Computed values

| crystal | space group | case | method | remark | ¹⁴N isotropic hyperfine coupling constant [MHz] | ¹⁴N dipolar HFCC A_dip (A∥ = A_iso + 2A_dip) [MHz] | quadrupolar coupling constant CQ for nitrogen-14 [MHz] | atomic spin population (Voronoi partitioning) [electrons] |
|---|---|---|---|---|---|---|---|---|
| wurtzite AlN | P6_3mc, no. 186 | cobalt substituting for aluminum (Co_Al), charge 0, spin 2, about Cs symmetry, nucleus: N with 3 Al at 1.88 to 1.91 Å and 1 Co at 1.93 Å, 1.93 Å from the atom with the most spin, mean of 3 alike | PBEsol on HSE06 geometries | not a gapped ground state in this method | 4.41 | 1.37 | 0.69 | 0.234 |
| wurtzite GaN | P6_3mc, no. 186 | defect pair of boron substituting for gallium and arsenic substituting for nitrogen (B_Ga–As_N), charge +1, spin 1/2, about Cs symmetry, nucleus: N with 1 B at 1.57 Å and 3 Ga at 2.01 to 2.06 Å, 2.87 Å from the atom with the most spin, mean of 3 alike | PBEsol on HSE06 geometries | - | 8.58 | 4.06 | -0.82 | 0.080 |